compound; symmetry; case; functional; remark; result
alpha-cristobalite SiO₂ (101) surface carrying 4.9 × 10¹⁴ single silanols/cm²; -; band of the symmetric N-H stretch of NH2 bonded to Hf and N (one mode per cell) at the reacting site after the step O-HfCl3* + N2H4 → O-HfCl2(NHNH2)* + HCl (earlier: HfCl4 binds at O-H and loses Cl as HCl), 1.6 nm² per periodic cell; rev-vdW-DF2; "not checked against measurements; the product may have lower forms"; infrared band strength per cell for out-of-plane polarisation 0.3 km/mol
N on O's site in amorphous InGaZnO4 (cooled at 270 K/ps); -; at an O site originally bonded to Ga at 1.83 Å, Ga at 1.99 Å, In at 2.21 Å, In at 2.45 Å; HISS; "a learned potential made the glass; not checked against measurements, and a related check on crystals missed; one site in one model; may include the glass's own relaxation"; "(+/−) CTL below the CBM 1.48 eV; (+/−) CTL above the VBM 1.70 eV"
monoclinic HfO2; P21/c; interstitial N next to interstitial N, charge +2, at a 3-fold site of O, C1 symmetry, local vibrational mode: the 2nd highest of 4; HSE06 at r²SCAN's lattice; its lab check passed, but had no case like this; mode frequency (harmonic) 1300 cm⁻¹
clean Ru(0001); -; "reaction RuO4 → RuO3* + O* at a full inhibitor layer of hexanethiol (bound by HexSH → C6H13S* + ½ H2; 5.7 per nm²), in-plane cell area 1.57 nm²"; r²SCAN+rVV10; "not checked against measurements; other bonds change too; the inhibitors move aside, over an unknown barrier; the top may be a constrained point on the way into the layer"; "energy of the transition state with respect to the separated reactants -0.21 eV; inhibitor-induced shift in transition-state energy (inhibited minus uninhibited surface, each at its best site) 5.05 eV"